DFT results

HSE06 + one-dimensional multiphonon theory run on bixbyite In2O3 in Ia-3, Hf on In's site next to a vacancy of O, on the In site with 6 O neighbours at a mean 2.19 Å, net spin 1 μB at charge +2 and 0 μB at charge +1 (remark: the pair isn't bound at some charges; from an extrapolated curve; near or past the s-wave limit, so it only shows fast capture; such values missed their lab check badly, and real capture can be far faster) finished: direct multiphonon capture cross-section at 300 K (electron capture at charge +2) = 1.1e-12 cm², direct multiphonon capture cross-section at 150 K (electron capture at charge +2) = 1.3e-12 cm², direct multiphonon capture cross-section at 450 K (electron capture at charge +2) = 9.5e-13 cm², direct multiphonon capture coefficient at 300 K (electron capture at charge +2) = 2.7e-05 cm³/s, activation energy of the capture cross-section near 300 K (electron capture at charge +2) = -0.01 eV
DD-r2SCAN + one-dimensional multiphonon theory with HSE06 coupling run on elemental silicon (Si), C(i)-Au(Si) complex, M_tot = 1 μ_B at q = 0, M_tot = 0 μ_B at q = -1 (remark: the spin is unsure; the same atoms are lower as another defect; may be a broken-symmetry spin state; from an extrapolated curve; other routes probably dominate; such values missed their lab check badly, and real capture can be far faster) finished: direct multiphonon capture cross-section at 300 K (electron capture at charge 0) = 6.6e-24 cm²
DD-r2SCAN + one-dimensional multiphonon theory with HSE06 coupling run on hexagonal lanthanum sesquioxide, C(La), M_tot = 2 μ_B at q = +3, M_tot = 1 μ_B at q = +2 (remark: the same atoms are lower as another defect; the host also self-traps holes; such values missed their lab check badly, and real capture can be far faster) finished: direct multiphonon capture cross-section at 300 K (hole capture at charge +2) = 3e-18 cm²
HISS + one-dimensional multiphonon theory with HSE06 coupling run on tetragonal rutile tin(IV) oxide, vanadium replacing tin, M_tot = 0 μ_B at q = +1, M_tot = 1 μ_B at q = 0 (remark: other routes probably dominate; such values missed their lab check badly, and real capture can be far faster) finished: direct multiphonon capture cross-section at 300 K (hole capture at charge 0) = 1.4e-17 cm²
HISS + one-dimensional multiphonon theory with HSE06 coupling run on rutile (titanium(IV) oxide), Au(Ti), magnetic moment 1 μB in charge state 0 and 0 μB in charge state -1, metastable configuration in charge states 0 and -1 (remark: one charge is never the lowest (negative U); depends on the cell's size; the host also self-traps holes; a lower state was found; other routes probably dominate; depends on where the coupling is taken; such values missed their lab check badly, and real capture can be far faster) finished: direct multiphonon capture cross-section at 300 K (hole capture at charge -1) = 1.3e-19 cm²
HSE06 + one-dimensional multiphonon theory run on InGaZnO4 in P2/m, N on O's site next to Sn on Ga's site, with its cations ordered, on the O site with 2 Ga + 2 Zn neighbours at a mean 2.03 Å, net spin 1 μB at charge +1 and 0 μB at charge 0, in a metastable form at charge 0 (remark: other routes probably dominate; depends on where the coupling is taken; such values missed their lab check badly, and real capture can be far faster) finished: direct multiphonon capture cross-section at 300 K (electron capture at charge +1) = 4e-15 cm², direct multiphonon capture cross-section at 150 K (electron capture at charge +1) = 4.4e-15 cm², direct multiphonon capture cross-section at 450 K (electron capture at charge +1) = 3.9e-15 cm², direct multiphonon capture coefficient at 300 K (electron capture at charge +1) = 9.4e-08 cm³/s, activation energy of the capture cross-section near 300 K (electron capture at charge +1) = 0.00 eV
HSE06 + one-dimensional multiphonon theory run on 4H-SiC in P63mc, Ge on Si's site next to Mg on Si's site, on the hexagonal site of Si and the quasi-cubic site of Si, net spin 1 μB at charge -1 and 0 μB at charge -2 (remark: the pair isn't bound at some charges; from an extrapolated curve; other routes probably dominate; such values missed their lab check badly, and real capture can be far faster) finished: direct multiphonon capture cross-section at 300 K (hole capture at charge -2) = 2.8e-16 cm², direct multiphonon capture cross-section at 150 K (hole capture at charge -2) = 3.9e-16 cm², direct multiphonon capture cross-section at 450 K (hole capture at charge -2) = 3.5e-16 cm², direct multiphonon capture coefficient at 300 K (hole capture at charge -2) = 2.6e-09 cm³/s, activation energy of the capture cross-section near 300 K (hole capture at charge -2) = 0.00 eV
HSE06 + one-dimensional multiphonon theory run on monoclinic HfO2 in P21/c, vacancy of O next to a vacancy of O, on the O site with 4 Hf neighbours at a mean 2.20 Å and the O site with 4 Hf neighbours at a mean 2.20 Å, net spin 0 μB at charge -2 and 1 μB at charge -3 (remark: the spin is unsure; such values missed their lab check badly, and real capture can be far faster) finished: direct multiphonon capture cross-section at 300 K (electron capture at charge -2) = 3.1e-19 cm², direct multiphonon capture cross-section at 150 K (electron capture at charge -2) = 8.5e-21 cm², direct multiphonon capture cross-section at 450 K (electron capture at charge -2) = 2e-18 cm², direct multiphonon capture coefficient at 300 K (electron capture at charge -2) = 2.9e-12 cm³/s, activation energy of the capture cross-section near 300 K (electron capture at charge -2) = 0.13 eV
HSE06 + one-dimensional multiphonon theory run on monoclinic zirconium(IV) oxide, N(O), 3-coordinate O site, mean O–Zr bond length 2.09 Å, spin-only moments 0 μB (charge +3) and 1 μB (charge +2), charge +2 in a higher-lying local minimum (remark: one charge is never the lowest (negative U); the spin is unsure; a lower electronic state was found; the carrier changes its orbital on the way; one vibration describes it poorly; from an extrapolated curve; near or past the s-wave limit, so it only shows fast capture; such values missed their lab check badly, and real capture can be far faster) finished: direct multiphonon capture cross-section at 300 K (electron capture at charge +3) = 2.5e-13 cm², direct multiphonon capture cross-section at 150 K (electron capture at charge +3) = 4.7e-13 cm², direct multiphonon capture cross-section at 450 K (electron capture at charge +3) = 1.7e-13 cm², direct multiphonon capture coefficient at 300 K (electron capture at charge +3) = 1.7e-06 cm³/s, activation energy of the capture cross-section near 300 K (electron capture at charge +3) = -0.02 eV
DD-r2SCAN + one-dimensional multiphonon theory with HSE06 coupling run on alpha-Al2O3 in R-3c, Mg on Al's site next to interstitial H, net spin 1 μB at charge +1 and 0 μB at charge 0, in a metastable form at charge +1 (remark: one charge is never the lowest (negative U); from an extrapolated curve; such values missed their lab check badly, and real capture can be far faster) finished: direct multiphonon capture cross-section at 300 K (hole capture at charge 0) = 2.1e-15 cm²
HSE06 + one-dimensional multiphonon theory run on cubic boron nitride (BN) in F-43m, No. 216, B(i), total magnetic moment 0 μB for q = +1 and 1 μB for q = 0, metastable configuration at q = +1 (remark: the carrier changes its orbital on the way; one vibration describes it poorly; from an extrapolated curve; such values missed their lab check badly, and real capture can be far faster) finished: direct multiphonon capture cross-section at 300 K (hole capture at charge 0) = 1.7e-19 cm², direct multiphonon capture cross-section at 150 K (hole capture at charge 0) = 2.2e-19 cm², direct multiphonon capture cross-section at 450 K (hole capture at charge 0) = 1.9e-19 cm², direct multiphonon capture coefficient at 300 K (hole capture at charge 0) = 2e-12 cm³/s, activation energy of the capture cross-section near 300 K (hole capture at charge 0) = 0.00 eV